Computed values

Formula, System, Method, Remark, Result
C_Hf defect near the interface between amorphous HfO2 and the amorphous SiO2 beneath it, "0.1 Å into the amorphous SiO2 from interface 2, at a site bonded to 7 O", HSE06, one site in one model; a metastable level; includes a wider rearrangement of the stack; not converged with the cell's size; this method missed its lab check; includes rebonding, vertical level above valence band of amorphous HfO2 (charge -3 to -4) 5.96 eV; relaxation energy after the vertical transition (charge -3 to -4) 1.75 eV; vertical level above valence band of amorphous HfO2 (charge -4 to -3) 2.35 eV; relaxation energy after the vertical transition (charge -4 to -3) 1.86 eV; mass-weighted displacement ΔQ between the charge states (-3/-4) 11.2 amu^½ Å
interstitial O atom in the vicinity of the a-HfO2/a-Al2O3 interface, "1.7 Å into the amorphous Al2O3 from interface 1, bonded to 2 Al + 1 Hf at charge +2, bonded to 3 Al at charge -2", HSE06, one site in one model; the defect moves or rebonds away from this site; its depth differs with its charge; this method missed its lab check; includes rebonding, vertical level above valence band of amorphous HfO2 (charge +1 to 0) 2.93 eV; relaxation energy after the vertical transition (charge +1 to 0) 1.82 eV; mass-weighted displacement ΔQ between the charge states (+1/0) 20.5 amu^½ Å